Simulation summary

When Sc$_2$Sn$_5$O$_{13}$ in P$\bar{1}$ is calculated with hybrid DFT (HSE06), the calculated band gap is 3.67 eV. We ran hybrid DFT (HSE06) on gallium vanadate in C2/m and found that its calculated band gap is 3.51 eV. When Sr3Cd3Si4O14 in Cm is calculated with hybrid DFT (HSE06), the calculated band gap is 4.43 eV. We ran r2SCAN+U+rVV10 on Zn2V3O8 in P4332 and found that its calculated band gap is 1.13 eV. When Na6SbP in I41/amd is calculated with hybrid DFT (HSE06), the calculated band gap is 1.14 eV. We ran hybrid DFT (HSE06) on SrSmInSeS$_3$ in Pnma (remark: 4f levels left out) and found that its calculated band gap is 3.08 eV. When CaZnWO$_5$ in C2/m is calculated with hybrid DFT (HSE06), the calculated band gap is 4.57 eV. We ran DFT (r2SCAN) on Y$_3$Pd$_2$ in P4/mbm and found that its calculated band gap is 0.00 eV. We ran hybrid DFT (HSE06) on half-Heusler ZrPdGe in F-43m and found that its calculated band gap is 0.89 eV. We ran hybrid DFT (HSE06) on TlSc$_3$S$_5$ in C2/m and found that its calculated band gap is 2.42 eV. When Na13Nb4O17 in P-1 is calculated with hybrid DFT (HSE06), the calculated band gap is 3.17 eV. When Sr2HgGa in Fm-3m is calculated with DFT (r2SCAN), the calculated band gap is 0.00 eV. We ran hybrid DFT (HSE06) on SrLaAgHgO$_4$ in P2/m and found that its calculated band gap is 3.62 eV. We ran hybrid DFT (HSE06) on CaAs2O6 in C2/c and found that its calculated band gap is 5.20 eV. When BeS (F-43m) is measured, the band gap is 5.5 eV. We ran r2SCAN+rVV10 on wurtzite beryllium sulfide and found that its calculated band gap is 4.00 eV. When SrNb$_2$Se$_4$ in Pbcn is calculated with hybrid DFT (HSE06), the calculated band gap is 1.10 eV.